monoclinic InRbSeS in P2/m, monoclinic / r²SCAN / mixing energy relative to RbInS2 and RbInSe2 in the R-3m structure: 13.77 meV atom⁻¹